First-principles data

orthorhombic Ba2GaSi [Amm2]
functional: DFT (r2SCAN)
formation enthalpy: -0.5 eV per atom

monoclinic BaAs3 [C2/m]
functional: MS0
remark: doubtful: it includes the strain energy of another functional's geometry
formation enthalpy: -0.7 eV per atom

triclinic ordered Na0.5Li1.5ZnGeSe4 [P1]
functional: DFT (r2SCAN)
formation enthalpy: -0.9 eV per atom

tetragonal CaTiPt2In [I-4m2]
functional: DFT (PBEsol)
formation enthalpy: -0.7 eV per atom